Computed values

Calculations on CH3 adsorbed on Al-terminated θ-CuAl2(001) precovered with 3.8 (Cp) per nm² (periodic surface cell of 1.83 square nanometres) with RPBE//rev-vdW-DF2 (remark: the same calculation in rev-vdW-DF2 missed its lab check on clean surfaces; the surface itself rearranges; the search may have missed a lower arrangement of the layer) yield an adsorption energy E_ads (negative = bound) of -1.22 eV.

With vdW-DF2, we obtain for N adatom on clean TiC(100) (at an adsorbate coverage of 0.82 per square nanometre) (remark: the same calculation in r2SCAN+rVV10 missed its lab check; a bond of the surface opens) an adsorption energy (negative if bound) of -5.62 eV and a ΔE_ads relative to ½ N2(g) of -0.50 eV.

With r2SCAN+rVV10//rev-vdW-DF2, we obtain for MoCl4 adsorbed on Al-precovered Mo(110) with 14.3 Al atoms per nm² (periodic surface cell of 1.12 square nanometres) (remark: the same calculation in rev-vdW-DF2 missed its lab check on clean surfaces; it may split as it lands) an adsorption energy E_ads (negative = bound) of -3.78 eV.

With rev-vdW-DF2, we obtain for Al(CH3)3 on Al-terminated Al3Ta(110) with 8.6 Cl atoms per nm² preadsorbed (periodic surface cell of 1.4 square nanometres) (remark: this method missed its lab check on clean surfaces; the surface itself rearranges; the layer rearranges into a lower form than its reference; the layer has a lower arrangement that the search missed; may include a further rebuilding of the surface) an adsorption energy E_ads (negative = bound) of -0.54 eV.

With rev-vdW-DF2, we obtain for CoH(PF3)4 on Si-terminated CoSi2(111) with 16.1 preadsorbed Si atoms per nm² (periodic surface cell of 1.49 square nanometres) (remark: this method missed its lab check on clean surfaces) an adsorption energy E_ads (negative = bound) of -0.53 eV and an adsorption energy relative to that on the clean surface (positive = destabilized) of 0.02 eV.

With r2SCAN+rVV10//rev-vdW-DF2, we obtain for SiH4 adsorbed on Ni-terminated δ-Ni2Si(100) (axes b < a < c) precovered with 2.9 CH2CHCH2 per nm² (periodic surface cell of 1.05 square nanometres) (remark: the same calculation in rev-vdW-DF2 missed its lab check on clean surfaces; the layer rearranges into a higher form than its reference, and a lower one may exist) an adsorption energy E_ads (negative = bound) of -1.52 eV and an adsorption energy relative to that on the clean surface (positive = destabilized) of 0.49 eV.

Calculations on CH3CH2CH2CH3 on Ir(100) with optB88-vdW//rev-vdW-DF2 (remark: the same calculation in rev-vdW-DF2 missed its lab check) yield an adsorption energy E_ads (negative = bound) of -0.65 eV and a formation energy with CH4(g) and H2(g) as reference states of 1.31 eV.

With HSE06-D3//r2SCAN+rVV10, we obtain for SiH2Cl2 adsorbed on bare InAs(110) (coverage 0.64 per nm², intact) (remark: the same calculation in r2SCAN+rVV10 missed its lab check; at best metastable, as a reacted form is lower in r2SCAN+rVV10) an adsorption energy (negative if bound) of -0.69 eV.

With r2SCAN+rVV10//rev-vdW-DF2, we obtain for Mo(C6H6)2* on C6H6-precovered Si-terminated t-MoSi2(112) (1.2 C6H6 per nm²) (periodic surface cell of 1.65 square nanometres) (remark: the same calculation in rev-vdW-DF2 missed its lab check on clean surfaces; an adsorbed state may be short-lived) an adsorption energy E_ads (negative = bound) of -1.11 eV and an adsorption energy relative to that on the clean surface (positive = destabilized) of 0.01 eV.

With r2SCAN+rVV10, we obtain for CF2 adsorbed on fluorinated bixbyite In2O3(111), with 10.1 F per nm² (coverage 0.56 per nm², intact) (remark: not checked against measurements; electrons probably enter the slab's conduction band, so it's sensitive to the cell and method; a lower structure may have been missed; one of several forms of this termination) an adsorption energy (negative if bound) of -1.81 eV.

Calculations on surface-bound HI on aluminum-terminated Ni2Al3(10-11) with rev-vdW-DF2 (remark: this method missed its lab check; some starts fell apart, so it may be short-lived) yield an adsorption energy E_ads (negative = bound) of -0.44 eV.

Calculations on Hf(NMe2)4 adsorbed on fluorinated hexagonal La2O3(0001), with 15.0 F per nm² (non-dissociative adsorption, θ = 0.83 nm⁻²) with HSE06-D3//r2SCAN+rVV10 (remark: not checked against measurements; one of several forms of this termination; the surface is metastable, as it has a lower form) yield an adsorption energy (negative if bound) of -2.08 eV.

Calculations on OH on α-quartz SiO2(10-10) with 7.6 vicinal OH nm⁻² (non-dissociative adsorption, θ = 0.76 nm⁻²) with r2SCAN+rVV10 (remark: this method missed its lab check) yield an adsorption energy (negative if bound) of -0.52 eV.

With r2SCAN+rVV10//rev-vdW-DF2, we obtain for CH3CN_ad on the CoAl(110) facet terminated by both Al and Co in the presence of 14.3 preadsorbed aluminum atoms per nm² (periodic surface cell of 0.91 square nanometres) (remark: the same calculation in rev-vdW-DF2 missed its lab check on clean surfaces; the slab's lower magnetic state isn't used) an adsorption energy E_ads (negative = bound) of -1.49 eV and an adsorption energy relative to that on the clean surface (positive = destabilized) of 1.02 eV.

With rev-vdW-DF2//r2SCAN+rVV10, we obtain for PH3 adsorbate on zinc-blende ZnS(110) carrying one H2S per outermost Zn, a third of them dissociated (SH + H) (non-dissociative adsorption, θ = 0.82 nm⁻²) (remark: not checked against measurements) an adsorption energy (negative if bound) of -0.28 eV.

Calculations on O3 on the fully C–H terminated 4H-SiC(000-1) surface (non-dissociative adsorption, θ = 1.02 nm⁻²) with r2SCAN+rVV10 (remark: not checked against measurements; the gap nearly closes, so it's sensitive to the cell and method) yield an adsorption energy (negative if bound) of -0.56 eV.

With RPBE//rev-vdW-DF2, we obtain for AlI3 adsorbed on Al/Sc-terminated Al3Sc(111) precovered with 2.5 Me-amd per nm² (2.03 nm² cell, Me-amd: N,N'-dimethylacetamidinate) (remark: the same calculation in rev-vdW-DF2 missed its lab check on clean surfaces; an adsorbed state may be short-lived; it may split as it lands) an adsorption energy E_ads (negative = bound) of -0.30 eV.

With r2SCAN+rVV10//rev-vdW-DF2, we obtain for CH3 adsorbed on Ru/Si-terminated CsCl-type RuSi(110) precovered with 2.1 tmm per nm² (0.97 nm² cell, tmm: trimethylenemethane) (remark: the same calculation in rev-vdW-DF2 missed its lab check on clean surfaces) an adsorption energy E_ads (negative = bound) of -1.74 eV and an adsorption energy relative to that on the clean surface (positive = destabilized) of -0.06 eV.

With RPBE//rev-vdW-DF2, we obtain for I adatom on Ru(0001) already carrying 5.9 C2H5 species/nm² (periodic surface cell of 1.02 square nanometres) (remark: the same calculation in rev-vdW-DF2 missed its lab check on clean surfaces) an adsorption energy E_ads (negative = bound) of -2.00 eV and an adsorption energy relative to that on the clean surface (positive = destabilized) of 0.97 eV.

With RPBE-D3//r2SCAN+rVV10, we obtain for RuCp2 adsorbed on GaAs(100)-(2×2), ending in As-S pairs (non-dissociative adsorption, θ = 0.78 nm⁻²) (remark: not checked against measurements) an adsorption energy (negative if bound) of -0.64 eV.

Calculations on Ti(NMe2)4 adsorbed on a free monolayer of WS2 (non-dissociative adsorption, θ = 0.72 nm⁻²) with rev-vdW-DF2//r2SCAN+rVV10 (remark: not checked against measurements) yield an adsorption energy (negative if bound) of -0.65 eV.

With r2SCAN+rVV10, we obtain for SF6/fluorinated rutile-SnO2(110) (F_t 4.7 nm⁻², F_br 4.7 nm⁻²) (non-dissociative adsorption, θ = 0.78 nm⁻²) (remark: not checked against measurements; depends on the slab's thickness) an adsorption energy (negative if bound) of -0.31 eV.

With rev-vdW-DF2, we obtain for Sc/Si-terminated ScSi(010) (axes c < a < b) with adsorbed cyclo[C(CH3)(SiCl3)CHCHCHCH] (remark: this method missed its lab check; some starts fell apart, so it may be short-lived) an adsorption energy E_ads (negative = bound) of -1.48 eV and a formation energy relative to CH4(g), SiH4(g), HCl(g) and H2(g) of 2.55 eV.

Calculations on SiHCl3 adsorbed on bare wurtzite ZnO(10-10) (coverage 0.75 per nm², intact) with r2SCAN+rVV10 (remark: not checked against measurements; at best metastable, as a reacted form is lower in r2SCAN+rVV10) yield an adsorption energy (negative if bound) of -2.01 eV.

With r2SCAN+rVV10//rev-vdW-DF2, we obtain for Ru(acac)2(CO)2 adsorbed on Al-terminated RuAl(100) precovered with 1.9 acac per nm² (1.61 nm² cell, acac: acetylacetonate) (remark: the same calculation in rev-vdW-DF2 missed its lab check on clean surfaces; an adsorbed state may be short-lived) an adsorption energy E_ads (negative = bound) of -3.80 eV.

With rev-vdW-DF2, we obtain for Si2Cl6 adsorbed on the F-precovered Si-terminated C54-TiSi2(111) surface (13.2 F/nm²) (periodic surface cell of 1.36 square nanometres) (remark: this method missed its lab check on clean surfaces; the surface itself rearranges; the layer rearranges into a lower form than its reference; the layer has a lower arrangement that the search missed; the search may have missed a lower arrangement of the layer; may include a further rebuilding of the surface; the layer is metastable) an adsorption energy E_ads (negative = bound) of -0.42 eV and an adsorption energy relative to that on the clean surface (positive = destabilized) of 0.07 eV.

Calculations on pyridine adsorbed on bare α-Al2O3(1-102) (non-dissociative adsorption, θ = 0.82 nm⁻²) with r2SCAN+rVV10 yield an adsorption energy (negative if bound) of -1.81 eV.

With rev-vdW-DF2, we obtain for atomic I adsorbate on Si-terminated PtSi(011), indexed with b < a < c, with a preadsorbed Si density of 15.8 per nm² (periodic surface cell of 1.58 square nanometres) (remark: this method missed its lab check on clean surfaces; the surface itself rearranges; the layer rearranges into a lower form than its reference; the search may have missed a lower arrangement of the layer) an adsorption energy E_ads (negative = bound) of -2.76 eV and an adsorption energy relative to that on the clean surface (positive = destabilized) of -0.04 eV.

Calculations on Si2Cl6 adsorbed on GaN(0001), with NH2 on three in four of the top Ga atoms and NH3 on the rest (coverage 0.95 per nm², intact) with HSE06-D3//r2SCAN+rVV10 (remark: not checked against measurements; the slab has an unscreened polarization field; at best metastable, as a reacted form is lower in r2SCAN+rVV10) yield an adsorption energy (negative if bound) of -0.61 eV.

Calculations on W(CO)6 adsorption on clean P4_2/mnm TiO2(110) (non-dissociative adsorption, θ = 0.87 nm⁻²) with HSE06-D3//r2SCAN+rVV10 (remark: not checked against measurements; depends on the slab's thickness) yield an adsorption energy (negative if bound) of -1.09 eV.

Calculations on O2 on fluorinated m-ZrO2(001) (7.5 bridging F/nm²) (non-dissociative adsorption, θ = 0.93 nm⁻²) with ωB97M-V//r2SCAN+rVV10 (remark: not checked against measurements) yield an adsorption energy (negative if bound) of -0.26 eV.

Calculations on RhCl(CO)2 on Rh(100) with RPBE//rev-vdW-DF2 (remark: the same calculation in rev-vdW-DF2 missed its lab check; some starts fell apart, so it may be short-lived) yield an adsorption energy E_ads (negative = bound) of -2.44 eV and a formation energy referenced to solid Rh and gas-phase CH4, H2O, HCl and H2 of 2.20 eV.